DFT results

When Au2NiGa (space group I4/mmm) is calculated with DFT (PBEsol), the elastic constant C33 is 171.5 GPa, the elastic constant C44 is 60.20 GPa, the highest phonon frequency at q = 0 for the cell used in the calculation is 192.2 cm⁻¹, the polycrystalline Poisson's ratio ν (Hill average) is 0.431, the polycrystalline longitudinal sound velocity is 3.695 km/s and the vt (polycrystal) is 1.287 km/s.
When wurtzite magnesium sulfide is calculated with r2SCAN meta-GGA, the elastic constant C33 is 87.55 GPa, the elastic constant C44 is 20.01 GPa, the polycrystalline Poisson's ratio ν (Hill average) is 0.343, the polycrystalline longitudinal sound velocity is 6.519 km/s, the vt (polycrystal) is 3.184 km/s and the θD^el is 376.2 K.
We ran r2SCAN meta-GGA on MoSi2-type Au2Al (space group I4/mmm) and found that its elastic constant C33 is 211.1 GPa, its elastic constant C44 is 45.98 GPa, its polycrystalline Poisson's ratio ν (Hill average) is 0.406, its polycrystalline longitudinal sound velocity is 3.639 km/s, its vt (polycrystal) is 1.450 km/s and its θD^el is 192.6 K.
We ran r2SCAN meta-GGA on Pd2Te (space group P63/mmc) and found that its elastic constant C33 is 145.7 GPa, its elastic constant C44 is 49.31 GPa, its polycrystalline Poisson's ratio ν (Hill average) is 0.392, its polycrystalline longitudinal sound velocity is 4.011 km/s, its vt (polycrystal) is 1.688 km/s and its θD^el is 211.1 K.
We ran DFT (PBEsol) on CsRbMg2Sb2 (space group P4mm) and found that its elastic constant C33 is 26.16 GPa, its elastic constant C44 is 8.28 GPa, its polycrystalline Poisson's ratio ν (Hill average) is 0.242, its polycrystalline longitudinal sound velocity is 2.996 km/s, its vt (polycrystal) is 1.749 km/s and its θD^el is 177.5 K.
We ran DFT (PBEsol) on BaCo3Pb2 (space group P6/mmm) and found that its elastic constant C33 is 170.6 GPa, its elastic constant C44 is 52.58 GPa, its highest phonon frequency at q = 0 for the cell used in the calculation is 235.1 cm⁻¹, its polycrystalline Poisson's ratio ν (Hill average) is 0.273, its polycrystalline longitudinal sound velocity is 3.877 km/s and its vt (polycrystal) is 2.167 km/s.
We ran DFT (PBEsol) on YInAl2 (space group P4/mmm) and found that its elastic constant C33 is 139.6 GPa, its elastic constant C44 is 50.89 GPa, its polycrystalline Poisson's ratio ν (Hill average) is 0.224, its polycrystalline longitudinal sound velocity is 5.175 km/s, its vt (polycrystal) is 3.088 km/s and its θD^el is 372.3 K.
When SrPbH2O2ClBr (space group P3m1) (1 + 1 superlattice) is calculated with DFT (PBEsol), the elastic constant C33 is 67.09 GPa, the elastic constant C44 is 10.84 GPa, the highest phonon frequency at q = 0 for the cell used in the calculation is 3618 cm⁻¹, the median energy of optical transitions is 7.196 eV, the polycrystalline Poisson's ratio ν (Hill average) is 0.348 and the polycrystalline longitudinal sound velocity is 3.483 km/s.